Calculated properties

formula, symmetry, case, functional, result
Ga2Al2N3As, P3m1, at 10 GPa, WC, mean density of states in a window of roughly ±0.2 eV centred on E_F 0.145 states/eV per atom
BaNiF₆, R3̄m, -, r2SCAN+rVV10, calculated E_gap 2.18 eV
chalcopyrite MgSiP₂, -, -, PBEsol, softest optical mode frequency at q = 0 (negative if unstable) 114.4 cm⁻¹; average κ_L at room temperature 18.21 W/(m K); phonon thermal conductivity κ_ph in the plane normal to c at room temperature 18.84 W/(m K); phonon thermal conductivity along the c-axis at room temperature 16.94 W/(m K); mean κ_lat of the monoisotopic crystal at room temperature 18.57 W/(m K)
GaB₂Sb₃, Imm2, -, rVV10, mean atomic volume 22.2 Å³ per atom